| formula | system | theory | remark | result |
|---|---|---|---|---|
| gaseous RuCl2Br2 | name: dibromodichlororuthenium | binary-encounter-Bethe (BEB) theory on Hartree-Fock orbitals with an ωB97M-V threshold | not checked against measurements; Hartree-Fock's electronic state may differ from DFT's | electron-impact total ionization cross section (TICS) at 10 eV 0.0662 Å²; electron-impact total ionization cross section (TICS) at 12 eV 0.430 Å²; electron-impact total ionization cross section (TICS) at 15 eV 2.28 Å²; electron-impact total ionization cross section (TICS) at 20 eV 6.55 Å²; electron-impact total ionization cross section (TICS) at 30 eV 12.1 Å²; electron-impact total ionization cross section (TICS) at 50 eV 16.5 Å² |
| ZnO (P63mc) at a doping level of 1.2×10²¹ cm⁻³ (2.78% substitution of Zn by Sr) | periodic array of neutral dopants, at the undoped r2SCAN lattice, no spin-orbit coupling | LAK on r2SCAN geometries | not checked against measurements | VBM energy of the doped crystal relative to the pristine VBM, after alignment at the host cores 0.015 eV; unfolded spectral weight of the valence band maximum 93 %; fraction of the valence band edge state on strontium 0.2 %; doping-induced conduction band edge shift (aligned at the host cores) 0.091 eV; conduction-band-edge spectral weight after doping 95 %; percentage contribution of strontium to the conduction band minimum (CBM) 0.7 % |